Calculated properties

We ran PET-OMAD-S (machine-learned potential) on ordered Zn0.75Cd0.25Te in P-43m and found that its transverse speed of sound in a polycrystal is 1.942 km/s and its elastic Debye temperature is 209.0 K. We ran PBEsol on NbCo2Al in P4/mmm and found that its lattice constant a is 2.767 Å, its lattice constant c is 6.507 Å, its density is 7.927 g/cm³ and its mean distance to the nearest neighbour is 2.497 Å. When Li3Sb in Fm-3m (-1.6% biaxial strain in the (001) plane) is calculated with MS2, the electron effective mass is 0.36 m_e. When SnPb3O8 in Immm is calculated with PBEsol, the density is 8.781 g/cm³, the mean distance to the nearest neighbour is 2.113 Å, the lattice constant a is 6.729 Å, the lattice constant b is 6.980 Å, the lattice constant c is 6.991 Å and the mean distance from Pb to its 6 nearest neighbours is 2.174 Å. When MgAgSn in F-43m is calculated with TPSS, the lowest optical phonon at the zone centre (negative if imaginary) is 138.3 cm⁻¹. When ScInN2 in P3m1 (-2% biaxial strain in the (0001) plane) is calculated with PBE, the energy relative to the unstrained cell is 8.831 meV/atom and the mean in-plane stress, positive in tension is -4.646 GPa. Experiment gives BaO (Fm-3m) a Poisson's ratio of 0.297 (rock salt, 298 K, adiabatic, Hill average of single-crystal constants, ultrasonic pulse), a longitudinal speed of sound of 4.528 km/s (rock salt, 296 K, adiabatic, Hill average of single-crystal constants, ultrasonic pulse), a transverse speed of sound of 2.473 km/s (rock salt, 280 K, adiabatic, Hill average of single-crystal constants, ultrasonic pulse) and a Debye temperature of 291.6 K (rock salt, 298 K, from elastic constants, Hill average of single-crystal constants). When rock-salt BaO is calculated with PBEsol, the Poisson's ratio (Hill average) is 0.293, the longitudinal speed of sound in a polycrystal is 4.571 km/s, the transverse speed of sound in a polycrystal is 2.474 km/s and the elastic Debye temperature is 299.5 K. When SiC (F-43m) is measured, the band gap is 2.3 eV (β, sphalerite, 298 K). When 3C-SiC is calculated with GW (G₀W₀@PBE), the computed band gap is 2.2 eV.